BeMnTe2 [Cm, #8] by SCAN+rVV10 (remark: not the ground state; doubtful: it includes the strain energy of another functional's geometry) -> ΔEf -0.39 eV per atom
RhZrAs (010) [Pnma, #62], slab thickness = 5.9 Å by PBEsol -> density of states within about 0.2 eV of the Fermi energy 0.659 states/eV per atom